DFT results

* Fe2CoPtB2 in Pma2: DFT-PBEsol net magnetization 0.83 μ_B/atom
* L12 Ni3Mn in Pm-3m: PW91 ΔE$_f$ -0.11 eV atom⁻¹
* B1 Bi4 Ga1 Sb2 in P3m1, no. 156: PET-OMat-S (machine-learned potential) ΔE$_f$ 0.42 eV atom⁻¹
* Nb1 S4 V1, free-standing 2D crystal: DFT-PBEsol density of states within about 0.2 eV of the Fermi energy 0.865 states/eV per atom
* Hf2TiN2O in I4/mmm: DFT-PBEsol density of states within about 0.2 eV of the Fermi energy 0.461 states/eV per atom
* Be3 Na2 S4 in P$\bar{6}$m2, no. 187, +1.2% biaxial strain in the (0001) plane: DFT-PBEsol volume 20.3 Å³ per atom
* Ga1 In1 Sb2 in Pmc2$_1$, no. 26: DFT-PBE K$_0$ 40 GPa
* Al1 Gd2 O6 Ti1 in P4/mmm, no. 123: SevenNet-l3i5 (machine-learned potential) elastic stiffness c44 73.14 GPa, ν$_{VRH}$ 0.313, v$_L$ (polycrystal) 6.564 km s⁻¹, polycrystalline transverse sound velocity 3.427 km s⁻¹, elastic-constant Debye temperature T$_D$ 510.5 K
* Al3 Mg10 Tl1 in Cm, no. 8: PET-MAD-S 1.6 (machine-learned potential) ΔE$_f$ -0.01 eV atom⁻¹
* calcite-type MgCO$_3$: HSE06@PBE theoretical VBM–CBM gap 7.09 eV
* Fe1 Mn1 Ni2 in I$\bar{4}$m2, no. 119: DFT-PBE net magnetization 1.84 μ_B/atom
* In2O2Te in I4/mmm: DFT-PBEsol (remark: doubtful: it includes the strain energy of another functional's geometry) ΔE$_f$ -0.90 eV atom⁻¹
* B1 Be2 F2 Na1 O3 in R32, no. 155: DFT-PBE (remark: without LO-TO splitting) maximum zone-center phonon frequency (no LO-TO splitting) 1286 1/cm
* Mo1 O3, free-standing 2D crystal, -0.5% uniaxial strain in its plane, at right angles to a shortest lattice vector: MACE-MPA-0 (machine-learned potential) strain energy 0.080 meV per atom, 2D uniaxial stress σ (positive in tension) -0.292 N/m
* Ge1 Pt3 Ru1 Si3 in Pm, no. 6, at 16 GPa: DFT-PBEsol volume 13.8 Å³ per atom
* Ge1 Si3 Ta2 in Amm2, no. 38: DFT-PBEsol ΔE$_f$ -0.43 eV atom⁻¹
* zincblende CuBr, +2% biaxial strain in the (111) plane, other dimensions held: GW (G0W0 from PBE) theoretical VBM–CBM gap 1.16 eV [experiment: unstrained CuBr (F-43m): band gap = 2.94 eV (298 K)]
* Mg1 S2 Sn1 in P4mm, no. 99: DFT (LDA) volume 22.8 Å³ per atom
* BaSrNb2O6 in P4/mmm, -0.75% biaxial strain in the (001) plane: DFT-PBEsol volume 13.2 Å³ per atom
* Ge1 O4 Zr1 in Cmmm, no. 65: PET-MAD-S 1.6 (machine-learned potential) wavenumber of the lowest-lying optical phonon at the Brillouin zone centre (negative if imaginary) 139.6 1/cm
* CaCo2O4 in C2/c: DFT-PBE (remark: not the ground state) ⟨d$_{NN}$⟩ (Co site, 4-fold coordination) 1.854 angstrom
* TaNbMo2 in Pmmm: DFT-PBE wavenumber of the lowest-lying optical phonon at the Brillouin zone centre (negative if imaginary) 151.3 1/cm
* Br4 Cu1 Ga1 in P2/m, no. 10, on the lattice of CuGaCl4: r²SCAN+D3(BJ) theoretical VBM–CBM gap 0.21 eV
* O3 Re1 in P6$_3$22, no. 182, -3% biaxial strain in the (0001) plane: DFT-PBEsol wavenumber of the lowest-lying optical phonon at the Brillouin zone centre (negative if imaginary) 185.3 1/cm